PBEsol + dilute-defect thermodynamics run on WSi2 in I4/mmm, Si vacancy (remark: the same calculation in r2SCAN missed its lab check on diffusion in compounds; may not be converged with the cell's size) finished: effective (Arrhenius) formation energy at 300 °C (stoichiometric crystal) = 2.00 eV, effective (Arrhenius) formation energy at 300 °C (0.2 at.% excess Si) = 3.00 eV, effective (Arrhenius) formation energy at 300 °C (0.2 at.% excess W) = 0.37 eV